First-principles data

With r2SCAN+rVV10, we obtain for the band of the N-C stretch of CH3 bonded to N (mixed with the N-C stretch of CH2 bonded to C and N; the higher in wavenumber of 2 such; one mode per cell) at the reacting site after the step Hf(NEtMe)4 → Hf(NEtMe)3* + NEtMe* on bare (0001) surface of β-Si3N4 (A_cell = 1.5 nm²) (remark: not checked against measurements; the product may have lower forms) an absolute IR intensity A per cell (E-field perpendicular to the surface) of 24 km/mol.